Calculated properties

Calculations on cyclic C(CHCO)CHCHCHCH adsorbed on the Rh(100) surface with rev-vdW-DF2 (remark: this method missed its lab check) yield an E<sub>f</sub> [H<sub>2</sub>O(g)/CH<sub>4</sub>(g)/H<sub>2</sub>(g) reference] of 5.72 eV.
Calculations on hydrogen at an interstitial site near the junction of monoclinic-phase ZrO<sub>2</sub>(001) and amorphous SiO<sub>2</sub> (distance 6.8 Å into a-SiO<sub>2</sub> from interface 2, bonding: 1 O (charge +1), 1 Si (charge -1), E<sub>F</sub> = VBM of m-ZrO<sub>2</sub>, referenced to H<sub>2</sub> molecules) with HISS (remark: one site in one model; not checked against measurements) yield a ΔE<sub>f</sub>, charge state 0 of 2.33 eV and a ΔE<sub>f</sub>, charge state -1 of 6.79 eV.
With HISS, we obtain for the H interstitial near the Al<sub>2</sub>O<sub>3</sub>/4H-SiC(0001) interface (4.6 Å into the amorphous Al2O3 from interface 2, the C face, (000-1), of 4H-SiC against Al2O3, bonded to 1 O at charge +1, bonded to 1 O at charge -1, Fermi level at the VBM of 4H-SiC, against H2 molecules) (remark: one site in one model; includes a wider rearrangement of the stack; involves a charge that breaks a bond of the interface's own; the H stays a proton, with its electrons on the stack's own atoms; its depth differs with its charge; not checked against measurements) a ΔE<sub>f</sub>, charge state -1 of 1.10 eV.
With optB88-vdW//rev-vdW-DF2, we obtain for cyclic CH<sub>2</sub>CH<sub>2</sub>CH<sub>2</sub>CHCHCH adsorbed on the Ir(100) surface (remark: the same calculation in rev-vdW-DF2 missed its lab check) a reaction energy of formation from gaseous CH<sub>4</sub> and gaseous H<sub>2</sub> of 3.54 eV.